Computed values

* otherwise H-passivated Si(001)-2×1 surface, reaction SiCl3* + H* → SiCl2* + HCl(g) (elimination from an adsorbed fragment; the group's Cl leaves with the other site's H) at neighbouring atoms of two dimers in one row (Si-SiCl3 and Si-H), 2.36 nm² supercell: HSE06-D3(BJ)//r2SCAN+rVV10 (remark: not checked against measurements; a lower path may exist; the path ends above the lowest product, and the step's own rise may be far lower; the path's product lies well above the lowest) overall barrier height, largest energy difference between any state and a later, higher one, counting desorption 3.46 eV
* amorphous SiO2 terminated with free OH groups at 1.4 per nm², etch step (*O)Si(OH)3 + H2O(g) → *OH + Si(OH)4(g) (H2O breaking the last Si-O back bond; once the site has reacted with 2 H2O), Si site, reactant r(Si-O) = 1.61, 1.63, 1.63, 1.63 Å, rupture of the 1.63 Å bond, A_cell = 1.45 nm²: HSE06-D3(BJ)//r2SCAN+rVV10 (remark: not checked against measurements; one patch of a glass that a learned potential made; one site of one small amorphous model; the reference surface relaxed to a lower form; the surface is metastable, as it has a lower form) pre-reaction adsorption energy (negative = favorable) -0.67 eV, E_rxn (non-interacting products minus non-interacting reactants) 0.94 eV, energy change on forming the adsorbed products from the separated reactants -0.19 eV, desorption energy E_des of the volatile product 1.14 eV
* SiH2Cl2(ads) → SiH2Cl(ads) + Cl(ads) on Si-terminated Mo3Si(110), PF3-precovered at 3.7 nm⁻², supercell area of 1.35 nm²: harmonic transition-state theory on r2SCAN+rVV10//rev-vdW-DF2 (remark: the same calculation in rev-vdW-DF2 missed its lab check on clean surfaces' barriers; the layer rearranges into a higher form than its reference, and a lower one may exist) log10(k_rev/s⁻¹) at 300 °C, per site at unit coverages 6.2, log10(s_r) at 300 °C, with s_r the reactive sticking coefficient without blocking by the layer -1.4
* one Br atom on free-standing monolayer h-BN with a four-atom hole (one N and its three neighbours) whose 6 rim atoms each carry one H: transition-state theory on RPBE-D3(0) on r2SCAN+rVV10 geometries (remark: not checked against measurements; the atom probably desorbs more easily than it passes; rough, by a factor of ten or more; no tunnelling) decimal logarithm of the 25 °C crossing rate in s⁻¹ over the through-sheet barrier from the as-landed state -18.7, decimal logarithm of the 400 °C crossing rate in s⁻¹ over the through-sheet barrier from the as-landed state -2.0
* ZrCl4 adsorbed on bare anatase TiO2(001), coverage 0.78 per nm², intact: r2SCAN+rVV10 (remark: the real surface's reconstruction is left out; the surface is metastable, as it has a lower form; a bond of the surface opens) shortest bond from adsorbate Cl to surface Ti 2.34 Å, shortest bond from adsorbate Zr to surface O 1.99 Å, largest Zr-Cl bond length change, adsorbed minus free molecule 0.356 Å
* zb-Al0.75Sc0.25N:Zn,Zr with Zn on 8.33% and Zr on 8.33% of cation sites, stress-free, Al28Sc12Zr4Zn4N48 SQS supercell, one configuration: DFT (LDA) (remark: not checked against measurements) energy relative to the wurtzite phase 99.3 meV per formula unit
* amorphous In-Ga-Zn oxide (In:Ga:Zn = 2:1:2), O atom (bonded to 3 In; 1.49 Å from the defect) at interstitial H (charge -1; as a hydroxyl; nearest metals In at 2.6 Å, In at 2.7 Å, Ga at 2.7 Å, In at 2.8 Å and In at 3.0 Å): DFT-r2SCAN (remark: such values missed their lab check; a learned potential made the glass; it may ionize in a larger cell; metals trap two of the electrons, and in HSE06 such forms are almost never as stable as charge +1; includes a lasting rearrangement of the glass; the sign means little, as η is near 1) ¹⁷O quadrupole coupling C_Q (eQV_zz/h) -2.97 MHz, asymmetry parameter η of the electric field gradient tensor 0.95
* Mo(CH2CHCH2)4* dissociation into Mo(CH2CHCH2)3* and CH2CHCH2* on O-precovered Mo(110) (11.4 O/nm²), supercell area of 1.75 nm²: harmonic transition-state theory on RPBE//rev-vdW-DF2 (remark: the layer has a lower arrangement that the search missed; may be too fast, as any rise to the separated fragments isn't counted) log10(s_r) at 300 °C, with s_r the reactive sticking coefficient without blocking by the layer -35.1